Compound	Case	Functional	Remark	O 1s BE (vs. E<sub>vac</sub> of the adsorbate-free surface, one-point calibration to experiment) [eV]	E<sub>B</sub>(O 1s) − E<sub>B</sub>(substrate O 1s) [eV]	Core-hole screening contribution to the O 1s BE shift relative to the substrate signal [eV]
aminated m-HfO<sub>2</sub>(001) surface with bridging NH<sub>2</sub> and bridging OH coverages of 3.8 and 3.8 nm⁻², respectively	O atom (bonded to C) of intact adsorbed CO, θ = 0.95 nm⁻²	r²SCAN ΔSCF on r²SCAN+rVV10 geometries	its lab check passed, but had no case like this; the surface is metastable, as it has a lower form; less sure, as electrons probably drifted into a level that the hole pulls down	539.73	5.02	1.09